Task: estimate the r²SCAN result for an In vacancy with 3 added H atoms near the amorphous Al2O3/bixbyite In2O3(001) interface (depth into In2O3 (bixbyite) from interface 1: 3.7 Å) (remark: one site in one model; not checked against measurements).
Answer: binding energy (positive if bound) relative to 3 separate atoms of interstitial H 7.3 Å into the bixbyite In2O3 (Fermi level at the VBM of bixbyite In2O3) 2.09 eV, binding energy (positive if bound) relative to 3 separate atoms of interstitial H 7.3 Å into the bixbyite In2O3 (Fermi level at mid-gap of bixbyite In2O3) 4.59 eV and binding energy (positive if bound) relative to 3 separate atoms of interstitial H 7.3 Å into the bixbyite In2O3 (Fermi level at the CBM of bixbyite In2O3) 5.21 eV